amorphous InGaZnO4, O atom (bonded to 1 In, 1 Ga and 1 Zn; 2.67 Å from the defect) at an O vacancy (charge +2; the missing O was bonded to 1 Ga and 2 Zn; nearest metals Zn at 2.2 Å, Ga at 2.5 Å, Zn at 2.8 Å, Ga at 3.1 Å and Ga at 3.5 Å); HSE06 on r2SCAN geometries (remark: such values missed their lab check; a learned potential made the glass); oxygen-17 quadrupolar coupling C_Q: 5.40 MHz